amorphous In-Ga-Zn-O (In:Ga:Zn = 2:1:2), O atom (bonded to 2 In and 1 Ga; 3.77 Å from the defect) at interstitial H (charge +1; as a hydroxyl; nearest metals In at 2.5 Å, In at 2.5 Å, In at 2.7 Å, Zn at 3.0 Å and In at 3.3 Å) by r²SCAN (remark: such values missed their lab check; a learned potential made the glass) => ¹⁷O QCC (C_Q) 4.64 MHz, EFG asymmetry parameter η 0.51
CH3CH(CH3)NCHCH3 adsorbed on Ni/Si-terminated NiSi(010) (axes b < a < c) by r2SCAN+rVV10//rev-vdW-DF2 (remark: the same calculation in rev-vdW-DF2 missed its lab check) => surface binding energy of the adsorbate, Eb (negative if bound) -2.57 eV, E_form (ref. CH4(g), NH3(g), H2(g)) 2.55 eV
Li and Zr co-doped wurtzite GaN (8.33% and 16.7% of cation sites, respectively), fully relaxed, single Ga36Zr8Li4N48 SQS by r2SCAN+rVV10 => effective coordination number around Ga 3.9, average bond distance of Ga to its bonded neighbors 1.951 angstrom, effective coordination number around Zr 4.0, average bond distance of Zr to its bonded neighbors 2.063 angstrom, effective coordination number around Li 3.9, average bond distance of Li to its bonded neighbors 2.069 angstrom
bixbyite In2O3 [Ia-3], Zn on In's site, C2-symmetric In site, neutral, 1 unpaired electron by r2SCAN + T-matrix and Boltzmann transport (remark: this method missed its lab check; leaves out scattering by the defect's spin or reorientation; the change in the bonds probably reaches beyond the atoms calculated; sensitive to a small gap between the defect's levels) => defect density threshold for 10% suppression of κph at room temperature 1.4e+20 cm⁻³
HfO2/SiO2 on Si(110), O atom (bonded to 2 Si at 1.67 to 1.71 Å with an angle of 121°; 2.6 Å from the defect's centre; 0.9 Å into the amorphous SiO2 from the Si/SiO2 interface at the channel's upper face) at an O vacancy (charge 0; 2.2 Å into the amorphous SiO2 from the SiO2/HfO2 interface nearest the channel's upper face) in a stack by HSE (remark: one small model of the interface) => ground-state IAO charge of O -0.89 e
gaseous AlF3(PMe3), name: trifluoro(trimethylphosphine)aluminium by CCSD(T)//ωB97X-D3(BJ) (remark: not checked against measurements) => vertical IP 10.84 eV, adiabatic ionisation energy (cation relaxes to weakly associated fragments) 9.10 eV
gas-phase abstraction Co(Me-amd)2 + OH → Co(CH3NC(CH3)NCH2)(Me-amd) + H2O, Me-amd: N,N'-dimethylacetamidinate by ωB97X-D3(BJ) => internuclear separation of the reacting C–H bond in the first reactant 1.10 angstrom, C-H Mayer BO (reacting bond, reactant 1) 0.96, Hirshfeld atomic charge on cobalt in reactant 1 0.37 e, first-reactant Hirshfeld net charge on the reacting C -0.07 e
bulk GaF3 [R-3c], etch reaction GaF3(s) + CH3CN(g) → GaF3(CH3CN)(g) by ωB97M-V//r2SCAN+rVV10 (remark: only r2SCAN+rVV10 has a lab check's verdict) => net reaction energy per atom removed 1.55 eV